Calculated properties

SiO2 (C2/c), -1.5% uniaxial strain along [100]
functional: GLLB-SC
remark: doubtful
directionally averaged hole effective mass (harmonic mean): 3.321 m0

phenacite-type germanium(IV) nitride, +1.2% equibiaxial strain in (0001)
functional: r2SCAN
remark: doubtful
directionally averaged hole effective mass (harmonic mean): 3.415 m0

Al4As3P (P-43m)
functional: r2SCAN
directionally averaged hole effective mass (harmonic mean): 0.288 m0

Cd6ZnSTe6 (Cm), +0.5% biaxial strain in the (100) plane
functional: PBE
directionally averaged hole effective mass (harmonic mean): 0.161 m0

hexagonal MoSeTe (No. 187)
functional: rev-vdW-DF2
remark: doubtful
directionally averaged hole effective mass (harmonic mean): 0.904 m0

cubic strontium stannate (No. 221), P = 16 GPa
functional: WC
remark: doubtful
directionally averaged hole effective mass (harmonic mean): 0.943 m0

orthorhombic GaB2N3 (No. 63)
functional: TPSS
directionally averaged hole effective mass (harmonic mean): 0.802 m0

forsterite (magnesium orthosilicate)
functional: r2SCAN
directionally averaged hole effective mass (harmonic mean): 2.144 m0

alpha-cesium tin tribromide
functional: PBE
directionally averaged hole effective mass (harmonic mean): 0.068 m0

CdMg3S3Te (P3m1)
functional: PBEsol
directionally averaged hole effective mass (harmonic mean): 0.450 m0

monoclinic HfZrSn2O8 (No. 3)
functional: LDA
remark: doubtful
directionally averaged hole effective mass (harmonic mean): 1.957 m0

monoclinic CaCdI4 (No. 12)
functional: r2SCAN
remark: doubtful
directionally averaged hole effective mass (harmonic mean): 0.718 m0

tetragonal Mg2HgSeTe2 (No. 119)
functional: WC
directionally averaged hole effective mass (harmonic mean): 0.232 m0

rhombohedral LaBiAl2O6 (No. 155), +1.12% shear, axes [1-100] and [0001]
functional: PBE
remark: doubtful: the cells may differ in a second way, such as a distortion that only some of them made, so their differences needn't come from the stated change
directionally averaged hole effective mass (harmonic mean): 1.522 m0

monoclinic HfZrO4 (HZO) (No. 11)
functional: LDA
remark: doubtful
directionally averaged hole effective mass (harmonic mean): 1.849 m0

trigonal GaAlN2 (No. 156)
functional: PBEsol
directionally averaged hole effective mass (harmonic mean): 0.681 m0

GeC3O8 (C2)
functional: PBEsol
directionally averaged hole effective mass (harmonic mean): 2.056 m0
polycrystalline shear modulus in the Voigt-Reuss-Hill approximation: 77.12 GPa
VRH Young's modulus: 180.5 GPa
ν (Hill average): 0.171
polycrystalline P-wave velocity: 7.256 km/s

orthorhombic Ga3AlAs4 (No. 25), +1% equibiaxial strain in (100)
functional: PBEsol
directionally averaged hole effective mass (harmonic mean): 0.096 m0
strain energy: 1.969 meV atom⁻¹
mean in-plane stress (negative in compression): 1.470 GPa

TiO2 (P3221)
functional: LDA+U
remark: doubtful
directionally averaged hole effective mass (harmonic mean): 1.681 m0
observed: TiO2 (anatase, I41/amd): hole mass = 0.8 m_e

Hf2N2S (P63/mmc)
functional: RPBE
directionally averaged hole effective mass (harmonic mean): 0.445 m0

monoclinic Ga2TiO5 (No. 15), +0.8% strain applied along the [010] axis
functional: PBE
remark: doubtful
directionally averaged hole effective mass (harmonic mean): 1.077 m0

MgZn3Se4 (Pm)
functional: mBJ
directionally averaged hole effective mass (harmonic mean): 0.503 m0

monoclinic PbHgZn2Te4 (No. 8)
functional: PBEsol
directionally averaged hole effective mass (harmonic mean): 0.246 m0

GaC2N (P2221)
functional: rSCAN
directionally averaged hole effective mass (harmonic mean): 0.421 m0